DFT results

When the band of the bend of SiH bonded to Cl and two Si (mixed with the wag of SiH2 bonded to two Si; the lower in wavenumber of 2 such; one mode per cell) at the reacting site before the step Cl* + H* → HCl(g) (with both atoms from the first of two neighbouring top atoms that aren't dimerised (SiH-Cl and SiH-H); each site atom also has an outer H) on Si(001)-2×1 with all other surface sites capped by H (computational cell 2.4 nm² in area) is calculated with GGA-PBEsol (remark: not checked against measurements; rough, from few k-points), the IIR per cell (in-plane, x + y) is 47 km/mol.
We ran rev-vdW-DF2 on the band of the Si-O stretch of O bonded to Hf and Si (mixed with the Hf-O stretch of O bonded to Hf and Si; one mode per cell) at the reacting site before the step Hf-O-H* + SiCl4 → Hf-O-SiCl3* + HCl (earlier: HfCl4 binds at O-H and loses Cl as HCl, then H2O replaces the grafted group's Cl with OH, releasing HCl (three times)) on low-cristobalite SiO2(101) (single-silanol coverage: 4.9 nm⁻²) (computational cell 1.6 nm² in area) (remark: not checked against measurements) and found that its surface-normal component of the infrared intensity per cell is 360 km/mol.
When the band of the Ge-H stretch of GeH bonded to three Ge (one mode per cell) at the reacting site after the step Si2H6(g) → Si2H5* + H* (at neighbouring atoms of two dimers in one row (bare Ge and bare Ge)) on clean Ge(001)-(2×1) surface (computational cell 2.6 nm² in area) is calculated with GGA-PBEsol (remark: not checked against measurements; the product may have lower forms; rough, from few k-points), the IIR per cell (in-plane, x + y) is 94 km/mol.
When the band of the twist of NH2 bonded to two Si (mixed with the Mo-N stretch of N bonded to Mo and Si; one mode per cell) at the reacting site before the step N-MoF5* + NH3 → N-MoF4(NH2)* + HF (earlier: MoF6 binds at N-H and loses F as HF; one surface proton had also moved) on β-Si3N4(0001) with 6.0 NH2 and 6.0 NH per nm² (1.5 nm² cell) is calculated with rev-vdW-DF2 (remark: not checked against measurements), the surface-normal component of the infrared intensity per cell is 13 km/mol.
When the band of the bend of OH bonded to two Hf (mixed with the Hf-O stretch of OH bonded to two Hf; the 3rd highest in wavenumber of 3 such; one mode per cell) at the reacting site before the step O-HfCl3* + H2O → O-HfCl2(OH)* + HCl (earlier: HfCl4 binds at O-H and loses Cl as HCl) on (-111) facet of monoclinic HfO2 hydroxylated to 2.3 terminal and 2.3 bridging OH sites per nm² (computational cell 1.3 nm² in area) is calculated with rev-vdW-DF2 (remark: not checked against measurements), the surface-normal component of the infrared intensity per cell is 16 km/mol.
When the band of the wag of H bonded to two Ga (one mode per cell) at the reacting site after the step H2O(g) → OH* + H* (at an adatom and the nearest rest atom (bare Ga and bare Ga)) on clean GaN(0001)-2×2 with Ga adatoms (1.0 nm² cell) is calculated with rev-vdW-DF2 (remark: not checked against measurements; the product may have lower forms), the surface-normal component of the infrared intensity per cell is 0.0 km/mol.
We ran GGA-PBEsol on the band of the bend of NH bonded to three Al (the higher in wavenumber of 2 such; one mode per cell) at the reacting site after the step N-H* + MoO2Cl2 → N-MoO2Cl* + HCl on AlN(10-10) fully covered with Al–NH2 and N–H groups (one adsorbate per top-layer Al or N) (computational cell 0.9 nm² in area) (remark: not checked against measurements; the product may have lower forms) and found that its surface-normal component of the infrared intensity per cell is 0.2 km/mol.
When the band of the O-Si stretch of SiH3 bonded to O (mixed with the antisymmetric deformation of SiH3 bonded to O; skeletal bend at Al bonded to six O; one mode per cell) at the reacting site after the step O-H* + SiH3(NSi2H6) → O-SiH3* + disilazane on (0001)-oriented α-Al2O3 with a hydroxylated surface (15.3 bridging OH sites/nm²) (computational cell 1.4 nm² in area) is calculated with GGA-PBEsol (remark: not checked against measurements; the product may have lower forms), the surface-normal component of the infrared intensity per cell is 79 km/mol.